The band of the Mo-O stretch of O bonded to Mo (one mode per cell) at the reacting site after the step O-MoOCl3* + NH3 → O-MoOCl2(NH2)* + HCl (earlier: MoOCl4 binds at O-H and loses Cl as HCl) on α-cristobalite SiO₂(101) surface with 4.9 single silanol groups per nm² (1.6 nm² cell) was studied in GGA-PBEsol (remark: not checked against measurements; the product may have lower forms), where its infrared band strength per cell for out-of-plane polarisation equals 0.0 km/mol. Within GGA-PBEsol, the band of the antisymmetric deformation of CH3 bonded to C (2 modes per cell) at the reacting site before the step Et* + H* → C2H6 (earlier: C2H6 dissociates at a bond to H) on clean Ru(0001) surface (1.0 nm² cell) (remark: not checked against measurements) is found to have an infrared band strength per cell for out-of-plane polarisation of 2.2 km/mol.